Simulation summary

- BaFe2S3(110) (space group #63), 20.3 Å film: SevenNet-l3i5 (machine-learned potential) surface energy γ 0.18 J/m2